| formula | case | functional | remark | core-level Hf 4f7/2 binding energy (from the vacuum level of the adsorbate-free surface, calibrated to one measured line) [eV] |
|---|---|---|---|---|
| clean (001) face of HfO2 in the monoclinic phase | surface Hf atom (bonded to 6 O; 0.9 Å below the adsorbate-free surface's top heavy atom) beside intact adsorbed BCl3, adsorbate coverage of 0.95 per nm² | PBEsol ΔSCF on r2SCAN+rVV10 geometries | its lab check passed, but had no case like this; the surface is metastable, as it has a lower form; its calibration, in a metal, may not carry over; at best metastable, as a reacted form is lower; a bond of the surface opens; less sure for a transition metal in a compound | 21.74 |